Calculated properties

H/Si(110) (H-capped everywhere but the reacting site), band of the Si-H stretch of SiH3 bonded to Si (one mode per cell) at the reacting site before the step SiH3* → SiH* + H2(g) (at two bonded surface atoms (Si-SiH3 and Si-H)), cell area 1.3 nm² / r2SCAN+rVV10 / average length of the bonds undergoing the stretching vibration 1.480 Å / Cartesian IFC between the bonded atoms in the bond direction 17.0 eV/Å²
α-cristobalite SiO2(101) with 4.9 single silanols per nm², band of the O-H stretch of OH bonded to Si (one mode per cell) at the reacting site after the step O-HfCl3* + H2O → O-HfCl2(OH)* + HCl (earlier: HfCl4 binds at O-H and loses Cl as HCl), 1.6 nm² cell / rev-vdW-DF2 (remark: the product may have lower forms) / average length of the bonds undergoing the stretching vibration 0.974 Å